Compound; Space group; System; Theory; Remark; Result
zinc-blende GaSb; F-43m; +1% biaxial strain in the (001) plane; PBEsol; -; "E_strained − E_unstrained 1.157 meV per atom; average in-plane normal stress (+ tensile, − compressive) 0.748 GPa"
BaO9Sr2Ti3; P4/mmm; (001)-plane biaxial strain: +0.8%; PBEsol; -; "E_strained − E_unstrained 1.665 meV per atom; average in-plane normal stress (+ tensile, − compressive) 2.922 GPa"
S4Sn3Te4Ti; C2/m; +5.4% shear, axes [100] and [010]; MACE-MPA-0 (machine-learned potential); -; "E_strained − E_unstrained 3.407 meV per atom; τ_shear 0.701 GPa"
BMg2O6V; R3; uniaxially strained by -4.5% along [11-20]; PET-MAD-S 1.6 (machine-learned potential); -; "E_strained − E_unstrained 16.38 meV per atom; uniaxial stress σ (positive in tension) -12.39 GPa"
HfNbO8Zr2; Pmm2; (001)-plane biaxial strain: -1%; MACE-MPA-0 (machine-learned potential); -; "E_strained − E_unstrained 3.905 meV per atom; average in-plane normal stress (+ tensile, − compressive) -5.543 GPa"
Bi2CaMn; P4/nmm; (100)-plane biaxial strain: +2.4%; PBEsol; doubtful; E_strained − E_unstrained 4.886 meV per atom
ordered In0.5Ga0.5Te; I222; ε = +2% along [100], all other strain components zero; PBE; -; "E_strained − E_unstrained 1.816 meV per atom; uniaxial stress σ (positive in tension) 1.068 GPa"
MoWTe4; -; sheet, +0.75% biaxial strain in its plane; Stillinger-Weber (force field); -; "E_strained − E_unstrained 1.341 meV per atom; average in-plane stress σ_2D (+ tensile, − compressive) 0.765 N/m"
magnesium metagermanate (MgGeO3); C2/m; (001)-plane biaxial strain: -3%; PBEsol; -; "E_strained − E_unstrained 13.73 meV per atom; average in-plane normal stress (+ tensile, − compressive) -7.558 GPa"
mercury sulfide (HgS); P63mc; ε = +2% along [11-20], all other strain components zero; PBEsol; -; "E_strained − E_unstrained 2.593 meV per atom; uniaxial stress σ (positive in tension) 1.619 GPa"
MgMnOS; Cm; uniaxially strained by +2.4% along [100]; CHGNet 0.3.0 (machine-learned potential); -; "E_strained − E_unstrained 1.507 meV per atom; uniaxial stress σ (positive in tension) 1.355 GPa"
zinc silicon nitride (ZnSiN2); P3m1; ε = +1% along [0001], all other strain components zero; PBE; -; "E_strained − E_unstrained 1.137 meV per atom; uniaxial stress σ (positive in tension) 3.257 GPa"